DFT results

formula & symmetry & system & functional & remark & result \\
\hline
Ir4BaS8 & C2/m & n-type carriers & r²SCAN with spin–orbit coupling & The undoped crystal's own electrons and holes change the coefficient by 10 μV/K or more up to 10¹⁹ per cm³ at 900 K, and the second set's often at heavier doping and lower temperature too. Those values hang on the gap, and on giving electrons and holes the same relaxation time. r2SCAN usually makes a gap too narrow. HSE06 gives these bands a gap of 1.61 eV & S (600 K, doping 1e+18 cm⁻³) -705 μV/K; S (600 K, doping 1e+19 cm⁻³) -507 μV/K; S (600 K, doping 1e+20 cm⁻³) -311 μV/K; S (600 K, doping 1e+21 cm⁻³) -128 μV/K \\
Ge3Si2O25P6 & P-31c & hole carriers & r²SCAN with spin–orbit coupling & The holes are so heavy that they may hop rather than move in bands, which the calculation assumes & S (600 K, doping 1e+18 cm⁻³) 784 μV/K; S (600 K, doping 1e+19 cm⁻³) 585 μV/K; S (600 K, doping 1e+20 cm⁻³) 387 μV/K; S (600 K, doping 1e+21 cm⁻³) 188 μV/K \\
GaPO3S & P1 & hole carriers & HSE06 with spin–orbit coupling & - & S (600 K, doping 1e+18 cm⁻³) 785 μV/K; S (600 K, doping 1e+19 cm⁻³) 586 μV/K; S (600 K, doping 1e+20 cm⁻³) 388 μV/K; S (600 K, doping 1e+21 cm⁻³) 192 μV/K \\
Ta3S2 & Aem2 & n-type carriers & r²SCAN with spin–orbit coupling & The undoped crystal's own electrons and holes change the coefficient by 10 μV/K or more up to 10²⁰ per cm³ at 300 K, up to 10²⁰ at 600 K and up to 10²¹ at 900 K, and the second set's often at heavier doping and lower temperature too. Those values, of which some even have their sign reversed, hang on the overlap, and on giving electrons and holes the same relaxation time. r2SCAN can close a real gap. HSE06 gives these bands no gap & S (600 K, doping 1e+18 cm⁻³) 7 μV/K; S (600 K, doping 1e+19 cm⁻³) 4 μV/K; S (600 K, doping 1e+20 cm⁻³) -22 μV/K; S (600 K, doping 1e+21 cm⁻³) -42 μV/K \\
Ca2InSbO6 & P21/c & holes & r²SCAN with spin–orbit coupling & The holes are so heavy that they may hop rather than move in bands, which the calculation assumes & S (600 K, doping 1e+18 cm⁻³) 817 μV/K; S (600 K, doping 1e+19 cm⁻³) 618 μV/K; S (600 K, doping 1e+20 cm⁻³) 420 μV/K; S (600 K, doping 1e+21 cm⁻³) 225 μV/K \\
Y2SrGeN4 & Cmcm & hole carriers & r²SCAN with spin–orbit coupling & - & S (600 K, doping 1e+18 cm⁻³) 734 μV/K; S (600 K, doping 1e+19 cm⁻³) 536 μV/K; S (600 K, doping 1e+20 cm⁻³) 340 μV/K; S (600 K, doping 1e+21 cm⁻³) 151 μV/K \\
SnPtS4 & P2/m & hole carriers & r²SCAN with spin–orbit coupling & The undoped crystal's own electrons and holes change the coefficient by 10 μV/K or more up to 10¹⁸ per cm³ at 900 K, and the second set's often at heavier doping and lower temperature too. Those values hang on the gap, and on giving electrons and holes the same relaxation time. r2SCAN usually makes a gap too narrow. HSE06 gives these bands a gap of 1.82 eV & S (600 K, doping 1e+18 cm⁻³) 663 μV/K; S (600 K, doping 1e+19 cm⁻³) 465 μV/K; S (600 K, doping 1e+20 cm⁻³) 271 μV/K; S (600 K, doping 1e+21 cm⁻³) 114 μV/K \\
silver(I) fluoride (AgF) & P6_3/mmc & n-type carriers & HSE06 with spin–orbit coupling & - & S (600 K, doping 1e+18 cm⁻³) -477 μV/K; S (600 K, doping 1e+19 cm⁻³) -282 μV/K; S (600 K, doping 1e+20 cm⁻³) -112 μV/K \\
TaLaBa2O6 & P2_1/c & hole carriers & HSE06 with spin–orbit coupling & - & S (600 K, doping 1e+18 cm⁻³) 824 μV/K; S (600 K, doping 1e+19 cm⁻³) 626 μV/K; S (600 K, doping 1e+20 cm⁻³) 428 μV/K; S (600 K, doping 1e+21 cm⁻³) 232 μV/K \\
monoclinic ErLiO2 & - & n-type carriers & r²SCAN with spin–orbit coupling & - & S (600 K, doping 1e+18 cm⁻³) -485 μV/K; S (600 K, doping 1e+19 cm⁻³) -290 μV/K; S (600 K, doping 1e+20 cm⁻³) -118 μV/K \\
SrB2C2 & I4/mcm & hole carriers & r²SCAN with spin–orbit coupling & The undoped crystal's own electrons and holes change the coefficient by 10 μV/K or more up to 10¹⁸ per cm³ at 600 K and up to 10¹⁹ at 900 K, and the second set's often at heavier doping and lower temperature too. Those values hang on the gap, and on giving electrons and holes the same relaxation time. r2SCAN usually makes a gap too narrow. HSE06 gives these bands a gap of 0.85 eV & S (600 K, doping 1e+18 cm⁻³) 448 μV/K; S (600 K, doping 1e+19 cm⁻³) 482 μV/K; S (600 K, doping 1e+20 cm⁻³) 296 μV/K; S (600 K, doping 1e+21 cm⁻³) 150 μV/K \\
Sr4SeS3 & P4/mmm & holes & HSE06 with spin–orbit coupling & - & S (600 K, doping 1e+18 cm⁻³) 575 μV/K; S (600 K, doping 1e+19 cm⁻³) 378 μV/K; S (600 K, doping 1e+20 cm⁻³) 195 μV/K; S (600 K, doping 1e+21 cm⁻³) 79 μV/K \\
Al3CuSe5 & P1 & n-type carriers & HSE06 with spin–orbit coupling & - & S (600 K, doping 1e+18 cm⁻³) -438 μV/K; S (600 K, doping 1e+19 cm⁻³) -261 μV/K; S (600 K, doping 1e+20 cm⁻³) -155 μV/K; S (600 K, doping 1e+21 cm⁻³) -53 μV/K \\
Na2H4Te2O7 & P-1 & hole carriers & r²SCAN with spin–orbit coupling & - & S (600 K, doping 1e+18 cm⁻³) 768 μV/K; S (600 K, doping 1e+19 cm⁻³) 570 μV/K; S (600 K, doping 1e+20 cm⁻³) 371 μV/K; S (600 K, doping 1e+21 cm⁻³) 172 μV/K \\
SrCF & C2/m & hole carriers & HSE06 with spin–orbit coupling & The holes are so heavy that they may hop rather than move in bands, which the calculation assumes & S (600 K, doping 1e+18 cm⁻³) 851 μV/K; S (600 K, doping 1e+19 cm⁻³) 653 μV/K; S (600 K, doping 1e+20 cm⁻³) 454 μV/K; S (600 K, doping 1e+21 cm⁻³) 254 μV/K \\
IrBaNaH6 & F-43m & n-type carriers & r²SCAN with spin–orbit coupling & - & S (600 K, doping 1e+18 cm⁻³) -628 μV/K; S (600 K, doping 1e+19 cm⁻³) -430 μV/K; S (600 K, doping 1e+20 cm⁻³) -238 μV/K; S (600 K, doping 1e+21 cm⁻³) -83 μV/K \\
BiTeO4 & C2 & holes & HSE06 with spin–orbit coupling & - & S (600 K, doping 1e+18 cm⁻³) 714 μV/K; S (600 K, doping 1e+19 cm⁻³) 516 μV/K; S (600 K, doping 1e+20 cm⁻³) 318 μV/K; S (600 K, doping 1e+21 cm⁻³) 129 μV/K \\
BaP10 & Cmc21 & holes & r²SCAN with spin–orbit coupling & - & S (600 K, doping 1e+18 cm⁻³) 664 μV/K; S (600 K, doping 1e+19 cm⁻³) 466 μV/K; S (600 K, doping 1e+20 cm⁻³) 273 μV/K; S (600 K, doping 1e+21 cm⁻³) 108 μV/K \\
Sr6YGaB6O18 & R-3 & n-type carriers & r²SCAN with spin–orbit coupling & - & S (600 K, doping 1e+18 cm⁻³) -504 μV/K; S (600 K, doping 1e+19 cm⁻³) -308 μV/K; S (600 K, doping 1e+20 cm⁻³) -132 μV/K \\
SnTiY2O7 & Imma & n-type carriers & r²SCAN with spin–orbit coupling & - & S (600 K, doping 1e+18 cm⁻³) -702 μV/K; S (600 K, doping 1e+19 cm⁻³) -505 μV/K; S (600 K, doping 1e+20 cm⁻³) -311 μV/K; S (600 K, doping 1e+21 cm⁻³) -148 μV/K \\
anatase hafnia & - & hole carriers & HSE06 with spin–orbit coupling & - & S (600 K, doping 1e+18 cm⁻³) 825 μV/K; S (600 K, doping 1e+19 cm⁻³) 626 μV/K; S (600 K, doping 1e+20 cm⁻³) 430 μV/K; S (600 K, doping 1e+21 cm⁻³) 242 μV/K \\
ZnSr2As2 & Cmc2_1 & n-type carriers & r²SCAN with spin–orbit coupling & The undoped crystal's own electrons and holes change the coefficient by 10 μV/K or more up to 10¹⁸ per cm³ at 900 K, and the second set's often at heavier doping and lower temperature too. Those values hang on the gap, and on giving electrons and holes the same relaxation time. r2SCAN usually makes a gap too narrow. HSE06 gives these bands a gap of 1.12 eV & S (600 K, doping 1e+18 cm⁻³) -376 μV/K; S (600 K, doping 1e+19 cm⁻³) -202 μV/K; S (600 K, doping 1e+20 cm⁻³) -110 μV/K \\
Rb2PbCl6 & Fm-3m & electrons & r²SCAN with spin–orbit coupling & - & S (600 K, doping 1e+18 cm⁻³) -471 μV/K; S (600 K, doping 1e+19 cm⁻³) -277 μV/K; S (600 K, doping 1e+20 cm⁻³) -111 μV/K \\
YSbF8 & P21/m & electrons & HSE06 with spin–orbit coupling & - & S (600 K, doping 1e+18 cm⁻³) -569 μV/K; S (600 K, doping 1e+19 cm⁻³) -372 μV/K; S (600 K, doping 1e+20 cm⁻³) -185 μV/K; S (600 K, doping 1e+21 cm⁻³) -55 μV/K \\